W3Nb (Pmm2) | GGA-PBEsol (remark: doubtful) | density of states within about 0.2 eV of the Fermi energy 0.705 states/eV per atom
Mg2Co3As (R-3m) | GGA-PBEsol | mean atomic volume 13.1 Å³ per atom
Zr3In2Si (P4/mmm) | GGA-PBEsol | basal-plane resistivity scaling figure of merit (ρ0λ) 11.01 10⁻¹⁶ Ω m² | ρλ figure of merit for c-axis transport 52.53 10⁻¹⁶ Ω m² | Poisson's ratio (Voigt–Reuss–Hill average) 0.379 | longitudinal wave speed cL in a polycrystal 4.501 km/s | transverse elastic wave velocity in the polycrystal 1.988 km/s | θD from the mean sound velocity 246.5 K
TaS (P6_3/mmc) | PET-OMat-S (machine-learned potential) | max. Γ phonon freq. (computed cell) 390.3 1/cm
Al5PBi2Sb2 (R3m), +0.8% equibiaxial strain in (0001) | r²SCAN | mean atomic volume 28.9 Å³ per atom
ZrTiMo2Si4 (Pm) | r2SCAN+rVV10 | density of states within about 0.2 eV of the Fermi energy 0.493 states/eV per atom
InNiBi (F-43m) | DFT-LDA | mean atomic volume 20.6 Å³ per atom
Ag3Cd2BiO6 (C2/m), -1% equibiaxial strain in (010) | r²SCAN | longest Bi bond length in the first coordination shell 2.121 angstrom | relative change in the (010) interplanar spacing 1.100 %
TiNbZn2 (P4/mmm), +2% strain applied along the [100] axis | r²SCAN | softest optical mode frequency at q = 0 (negative if unstable) 145.9 1/cm
LuNbO4 (P2/c) | r²SCAN (remark: without LO-TO splitting) | top zone-centre optical mode 807 1/cm
Pb3CdSn2S6 (Amm2) | GGA-PBEsol (remark: without LO-TO splitting) | top zone-centre optical mode 236 1/cm
MgHfAg4 (Cmmm) | HSE03 | mean atomic volume 18.3 Å³ per atom